Computed values

1. MgO, $\mathrm{Re_{Mg}}$ defect, lowest-energy configuration for each charge state: DD-r2SCAN (remark: the supercell may bias an open shell's anisotropy; not checked against measurements) linear strain dependence of the formation energy under in-plane biaxial tension on (001), defect charge +2, Fermi level pinned at the valence band edge -94 meV/%, dE^f/dε under [110] uniaxial tension, charge state +2, E$_F$ = E$_V$ -44 meV/%
2. cubic diamond (C), $\mathrm{Zn_{C}}$ defect, charge 0, spin 1, about C2v symmetry, nucleus: C with 4 C at 1.53 to 1.55 Å, 4.53 Å from the atom with the most spin, mean of 4 alike: DD-PBE0 on HSE06 geometries isotropic HFCC for ¹³C 5.41 MHz, dipolar ¹³C hyperfine coupling constant T (A∥ = a$_{iso}$ + 2T) 1.17 MHz, Voronoi spin population of the atom 0.016 electrons
3. non-polar orthorhombic (Pbcn) Hf0.5Zr0.5O2 with Al on 6.25% of the cation sites and Cl on 3.12% of the anion sites, stress-free, one quasi-random Hf15Zr15Al2O62Cl2 cell: r2SCAN+rVV10 average effective coordination number of Al 5.1, mean bond length at Al sites 1.909 Å, average effective coordination number of Hf 5.7, mean bond length at Hf sites 2.082 Å, average effective coordination number of Zr 5.6, mean bond length at Zr sites 2.096 Å
4. amorphous In-Ga-Zn oxide (In:Ga:Zn = 2:3:1), O atom (bonded to 3 In and 1 Ga at 1.98 to 2.29 Å), defect-free, quenched sample 4: r2SCAN with semicore states (remark: such values missed their lab check; a learned potential made the glass) NQCC C_Q for ¹⁷O -0.76 MHz
5. silicon adatom on gold (111): RPBE (remark: the same calculation in r2SCAN+rVV10 missed its lab check on barriers) hopping barrier along the easiest diffusion direction 0.160 eV
6. α-quartz SiO$_2$ (space group P3$_2$21, trigonal), $\mathrm{C_{Si}}$-$\mathrm{Al_{Si}}$, lowest-energy configuration for each charge state: DD-r2SCAN (remark: the supercell may bias an open shell's anisotropy; not checked against measurements) algebraically smallest eigenvalue of P$_{ij}$, the elastic dipole tensor, in the +1 charge state with E$_F$ at the valence-band edge (positive if the crystal expands) -5.8 eV, middle principal elastic dipole moment at charge +1, Fermi level at VBM (sign convention: positive expands the crystal) -3.8 eV, most positive principal value of the elastic dipole tensor for charge state +1, Fermi level pinned at the VBM (positive for an expansive defect) 7.8 eV
7. reaction Ti(CH3)2Cp2* + H* → Ti(CH3)2(Cp)* + CpH* on Si-terminated C54-TiSi2(111) precovered with 13.2 H per nm², 1.82 nm² of surface per periodic cell: r2SCAN+rVV10//rev-vdW-DF2 (remark: the same calculation in rev-vdW-DF2 missed its lab check on clean surfaces' barriers; the surface itself rearranges; the layer rearranges into a lower form than its reference; the layer has a lower arrangement that the search missed; the search may have missed a lower arrangement of the layer; may include a further rebuilding of the surface; only an estimate, as no saddle converged) E$_{TS}$ − E$_{IS}$, with the reactants adsorbed separately as the initial state 1.69 eV
8. monoclinic HfO$_2$, $\mathrm{Sn_{Hf}}$-$\mathrm{C_{O}}$, O site with Hf coordination number 3 and average bond distance 2.08 Å, supercell moment 2 μB for charge 0, 1 μB for charge -1, metastable atomic arrangement for charge -1: DD-r2SCAN (remark: one charge is never the lowest (negative U); the spin is unsure; the host also self-traps holes; such barriers missed their lab check, and real ones can be far lower) classical activation energy for hole capture at charge -1, from the CC diagram 1.93 eV, Marcus barrier height for hole trapping at the defect with charge -1 1.53 eV
9. InP, $\mathrm{P_{In}}$-$\mathrm{Be_{In}}$, charge +1, Cs symmetry, local vibrational mode: the 8th highest of 14 found about its light atoms, mostly of atoms other than the defect's Be and P, in a phonon gap: r²SCAN (remark: further local modes may be missing; the cell may be too small) E$_{kin}$(atom)/E$_{kin}$(mode) for one P at 2.29 Å from the defect P 0.39, E$_{kin}$(atom)/E$_{kin}$(mode) for P at 2.27 Å from the defect's P (higher ratio of 2 such atoms) 0.21, mode localisation by kinetic energy fraction on the more weakly participating of 2 P neighbours 2.27 Å from the defect's P 0.20, E$_{kin}$(atom)/E$_{kin}$(mode) for one P at 2.28 Å from the defect P 0.08
10. aqueous-phase scission of the silicon–nitrogen bond in SiF$_3$-NHSi(CH$_3$)$_3$ (a molecular model for SiCN) by the OH⁻ ion, explicit solvation by 3 further H2O, 1 mol dm⁻³ etchant, by an associative mechanism: ωB97M-V/SMD//B3LYP-D4 (remark: this method missed its lab check) electronic energy ΔE of the prereaction complex referenced to the free reactants -42.7 kJ mol⁻¹, electronic energy of TS1 (Si–O bond formation and H transfer) relative to the separated reactants -32.9 kJ mol⁻¹, E$_{el}$(INT1, adduct) − E$_{el}$(separated reactants) -146.5 kJ mol⁻¹, electronic energy of the hydrogen-transfer transition state (TS2) referenced to the infinitely separated reactants -85.8 kJ mol⁻¹, electronic energy of the adduct intermediate IM2 with respect to the separated reactants -98.0 kJ mol⁻¹, electronic energy of TS3 (H transfer) relative to the separated reactants -92.5 kJ mol⁻¹
11. SiH$_2$Cl on CoSi(100) with mixed Co/Si termination and a Me-amd precoverage of 3.2 per nm², 1.56 nm² cell, Me-amd: N,N'-dimethylacetamidinate: rev-vdW-DF2 (remark: the layer has a lower arrangement that the search missed) q$_{ads}$ (Bader) -0.28 e, work function change upon adsorption, ΔΦ 0.56 eV, ω$_{max}$ of the adsorbate (harmonic) 2043 1/cm
12. Si2N2O, recoiling N atom, sinoite structure, axes c < b < a, bonded to 3 Si, 200-atom cell at 0 K, kicked about 3° off [001], 63° from pointing at a bonded neighbour, on a line that passes 0.2 Å from the N atom 4.8 Å ahead: r2SCAN molecular dynamics greatest distance of the primary recoil atom from its original site for an initial kinetic energy of 35.7 eV 2.16 Å, greatest distance of the primary recoil atom from its original site for an initial kinetic energy of 42.8 eV 2.23 Å, greatest distance of the primary recoil atom from its original site for an initial kinetic energy of 51.4 eV 2.40 Å, greatest distance of the primary recoil atom from its original site for an initial kinetic energy of 56.3 eV 3.02 Å, greatest distance of the primary recoil atom from its original site for an initial kinetic energy of 61.6 eV 3.80 Å
13. MoSi$_2$ (space group I4/mmm, tetragonal), cleavage fracture on a (001) plane decorated with Al_Mo substitutional defects, C11b, Al areal density 2.44 atoms/nm², i.e. 1 per 4 primitive cells of the cleavage plane, no net charge, cleavage between layers separated by 1.33 Å, symmetric Si termination: r²SCAN (remark: not checked against measurements) segregation energy per Al atom from the bulk to the relaxed fracture surface (negative for an embrittler) -1.79 eV, relative shift of the relaxed separation work from the pure-crystal value -14.2 %, ideal work of separation to form two relaxed surfaces 4.23 J/m^2
14. beta-Si3N4 (space group P63/m), Mg on Si's site next to P on Si's site, charge 0, spin 1/2, about C1 symmetry, nucleus: Si with 4 N at 1.73 to 1.74 Å, 3.31 Å from the atom with the most spin: HSE06 (remark: the isotropic part lacks core polarization) ²⁹Si isotropic hf coupling (A$_{xx}$ + A$_{yy}$ + A$_{zz}$)/3 4.40 MHz, anisotropic HF interaction constant b for ²⁹Si (defined by A∥ = a + 2b) -0.52 MHz
15. hexagonal La$_2$O$_3$, $\mathrm{Zn_{La}}$ defect, charge 0, spin 1/2, about Cs symmetry, nucleus: La with 7 O at 2.31 to 2.70 Å, 2.7 Å from the atom with the most spin: r2SCAN on HSE06 geometries (remark: a lower, rearranged state exists; the isotropic part lacks core polarization) A$_{iso}$(¹³⁹La) -3.25 MHz, ¹³⁹La dipolar hyperfine term A$_{dip}$ (A∥ = A$_{iso}$ + 2A_dip) 26.1 MHz
16. monoclinic Ga$_2$O$_3$, $\mathrm{S_{O}}$-$\mathrm{N_{O}}$, charge +3, at a 3-fold site of O, C1 symmetry, atom: the defect's N, with 1 S and 3 Ga as neighbours: r²SCAN maximum eigenvalue of the atom's 3×3 on-site Hessian block (all other atoms frozen) 30.8 eV/Å², self-force constant along the middle principal axis with the rest of the lattice frozen 18.8 eV/Å², minimum principal value of the onsite force-constant tensor Φ$_{ii}$ (all other atoms clamped) 10.5 eV/Å²
17. Br-covered buckled-dimer Si$_{0.5}$Ge$_{0.5}$(100)-p(2×2) (9.8 Br per nm², starting from the bare surface), simulation cell with a 1.23 nm² cross-section parallel to the surface: r2SCAN+rVV10 (remark: a rebuilt layer, which a real surface needn't reach; one random arrangement of the alloy) average Bader charge on surface Ge atoms with 1 added Br, after surface modification 0.24 e
18. clean Si(001)-2×1, band of the antisymmetric B-H stretch of BH2 bonded to Si and Sn (one mode per cell) at the reacting site after the step BH3(g) → BH2* + H* (at the two atoms of one dimer (bare Si and bare Sn)), 2.4 nm² cell: r2SCAN+rVV10 (remark: the product may have lower forms) bond length averaged over the stretching bonds 1.200 Å, Cartesian IFC between the bonded atoms in the bond direction 20.8 eV/Å²
19. gaseous Ti(NMe2)3(SMe), name: tris(dimethylamido)(methanethiolato)titanium: G0W0@ωB97X-D3(BJ)//ωB97X-D3(BJ) (remark: not checked against measurements) E$_B$ of occupied level 1 (numbered from the HOMO, degenerate levels grouped) 7.9 eV, E$_B$ of occupied level 2 (numbered from the HOMO, degenerate levels grouped) 8.4 eV, E$_B$ of occupied level 3 (numbered from the HOMO, degenerate levels grouped) 8.5 eV, E$_B$ of occupied level 4 (numbered from the HOMO, degenerate levels grouped) 8.7 eV, E$_B$ of occupied level 5 (numbered from the HOMO, degenerate levels grouped) 9.0 eV, E$_B$ of occupied level 6 (numbered from the HOMO, degenerate levels grouped) 11.1 eV
20. polar orthorhombic (Pca21) Hf$_{0.5}$Zr$_{0.5}$O$_2$ with N on 3.12% of the anion sites and compensating vacancies on 1.56% of the O sites, (111) thin film, -2% epitaxial strain, one Hf$_{16}$Zr$_{16}$O$_{61}$N$_2$ SQS supercell, lowest unconstrained path found for ferroelectric switching of 32 f.u.: r2SCAN+rVV10 (remark: not checked against measurements) polarisation switching barrier 34.1 meV per formula unit
21. HCOO(ads) on C$_6$H$_6$-precovered Mo(110) with a C$_6$H$_6$ areal density of 1.7 × 10^14 cm⁻², 1.75 nm² of surface per periodic cell: RPBE//rev-vdW-DF2 (remark: the same calculation in rev-vdW-DF2 missed its lab check on clean surfaces) reaction energy to form it from the gases H$_2$O, CH$_4$ and H$_2$ 1.12 eV
22. wurtzite Al$_{0.75}$Y$_{0.25}$N(0001) sandwiched between short-circuited Co(0001) electrodes, 8 cation planes thick, ordered alloy with zigzag chains of the rarer cation, hcp Co strained to fit the film, abrupt single-domain model, planes counted from the interface that the polarization points away from: r2SCAN+rVV10 (remark: not checked against measurements) LDOS at E$_F$ (cation plane 7) 0.0098 per eV per cation, LDOS at E$_F$ (cation plane 8) 0.042 per eV per cation
23. clean Ru(0001), band of the bend of CH bonded to two C and Ru (the 7th highest in wavenumber of 7 such; 6 modes per cell) at the reacting site after the step RuCp2 → Ru(C5H5)* + C5H5*, cell covering 1.0 square nanometres: rev-vdW-DF2 (remark: not checked against measurements; the product may have lower forms) out-of-plane IR intensity per cell 41 km/mol
24. one N$_2$ molecule on free-standing monolayer h-BN with a four-atom pore (one N and its three nearest neighbours) whose 6 edge atoms are each terminated by one H: transition-state theory on r2SCAN+rVV10 (remark: not checked against measurements; rough, by a factor of ten or more; no tunnelling) log₁₀ of the per-pore translocation rate in s⁻¹ from gas at 25 °C and 1 bar -18.5, log₁₀ of the preexponential factor A in s⁻¹ for crossing the membrane, per opening, from gas at 25 °C and 1 bar 4.1, log₁₀ of the per-pore translocation rate in s⁻¹ from gas at 400 °C and 1 bar -5.3, log₁₀ of the preexponential factor A in s⁻¹ for crossing the membrane, per opening, from gas at 400 °C and 1 bar 4.7